C10H11BrO (P21) / r2SCAN+rVV10 / magnitude of the Br quadrupole coupling constant: 506 MHz / highest Br NQR frequency: 253 MHz
CaAuGa (P-6m2) / r2SCAN meta-GGA / magnitude of the Ga quadrupole coupling constant: 48.3 MHz / highest Ga NQR frequency: 24.2 MHz
Mn2CrTe6 (P-31m) / r2SCAN+rVV10 / magnitude of the Cr quadrupole coupling constant: 2.34 MHz / highest Cr NQR frequency: 1.17 MHz / main component V_zz of the EFG tensor at Te: -13.9 ×10²¹ V/m² / η_Q(Te): 0.54
Sr2Rh3ZnSn4 (P-4m2) / r2SCAN meta-GGA / magnitude of the Zn quadrupole coupling constant: 1.61 MHz / highest Zn NQR frequency: 0.483 MHz
Hf3N (R-3c) / r2SCAN meta-GGA / magnitude of the N quadrupole coupling constant: 0.132 MHz / highest N NQR frequency: 0.099 MHz
CuTaVS4 (Imma) / r2SCAN meta-GGA / magnitude of the Ta quadrupole coupling constant: 907 MHz / highest Ta NQR frequency: 193 MHz / main component V_zz of the EFG tensor at V: 2.23 ×10²¹ V/m² / η_Q(V): 0.20 / magnitude of the V quadrupole coupling constant: 2.81 MHz / highest V NQR frequency: 0.600 MHz
MgAu3Zn (P21/m) / r2SCAN meta-GGA / magnitude of the Zn quadrupole coupling constant: 3.28 MHz / highest Zn NQR frequency: 0.968 MHz
SrNiAgGe2 (I-4m2) / r2SCAN meta-GGA / magnitude of the Ge quadrupole coupling constant: 33.6 MHz / highest Ge NQR frequency: 5.55 MHz
Nb3Mo3Al2 (R32) / r2SCAN meta-GGA / magnitude of the Mo quadrupole coupling constant: 7.81 MHz / highest Mo NQR frequency: 2.34 MHz / main component V_zz of the EFG tensor at Al: 0.07 ×10²¹ V/m² / η_Q(Al): 0.00 / magnitude of the Al quadrupole coupling constant: 0.237 MHz / highest Al NQR frequency: 0.071 MHz
NaLi3Ru2O6 (C2/m) / r2SCAN meta-GGA / magnitude of the Ru quadrupole coupling constant: 61.2 MHz / highest Ru NQR frequency: 18.1 MHz
LaGa2Al (Ama2) / r2SCAN meta-GGA / magnitude of the Al quadrupole coupling constant: 0.700 MHz / highest Al NQR frequency: 0.189 MHz
MnNi2AuN (P4/mmm) / r2SCAN meta-GGA / magnitude of the Ni quadrupole coupling constant: 15.2 MHz / highest Ni NQR frequency: 7.61 MHz / main component V_zz of the EFG tensor at N: -2.18 ×10²¹ V/m² / η_Q(N): 0.03 / magnitude of the N quadrupole coupling constant: 1.08 MHz / highest N NQR frequency: 0.815 MHz